DFT results

| Formula | Space group | Case | Theory | Remark | Result |
|---|---|---|---|---|---|
| Pd7In | #139 | (100) surface, thickness t = 5.9 Å | vdW-DF-cx | doubtful: it includes the strain energy of another functional's geometry | surface energy 1.96 J/m² |
| Al2SiO5 | Cmcm | - | PBEsol | - | hole mass (harmonic mean over directions) 2.132 m_e |
| Ga2GeO5 | #58 | - | HSE06 | doubtful: it includes the strain energy of another functional's geometry | energy of formation -1.91 eV per atom |
| Ca2SiGeO6 | Fm-3m | - | HSE06 | - | volume 9.7 Å³ per atom |
| SrCa5S6 | C2/m | As substituting for S (site 2 of 2), 1 in 24 | DD-r2SCANH | doubtful | calculated widest gap near the Fermi level 1.972 eV |
| Mg2Cd2Se3Te | R3m | neutral Cu interstitial, 32-atom cell, from the pure elements | PBEsol | - | defect formation energy 1.73 eV |
| ZrTi2Ni9 | R-3m | (0001) surface, 18.7 Å film | EAM (force field) | - | surface energy 1.76 J/m² |
| Mg2Cu3Ga | #194 | - | optB86b-vdW | doubtful | density of states within about 0.4 eV of the Fermi level 0.257 states/eV per atom |
| FeCoAs4 | #10 | Vac_Co[0], 24-site supercell | PBEsol | - | mean outward shift of the defect site's first shell of neighbours -0.044 Å; largest shift of a host atom 0.113 Å |
| MgRuNiAl | #216 | - | r2SCAN | - | density of states within about 0.2 eV of the Fermi level 0.363 states/eV per atom; mean Fermi velocity 6.441 10⁵ m/s |
| MnCo2Ni4Pt | Fmm2 | - | PBEsol+DMFT | - | largest lasting moment of a d shell in the paramagnet 3.638 μB; largest instantaneous moment of a d shell 3.782 μB |
| SrAuZnSi2 | #119 | (100) surface, thickness t = 8.5 Å | r2SCAN+SOC | doubtful: it includes the strain energy of another functional's geometry | surface energy 0.96 J/m² |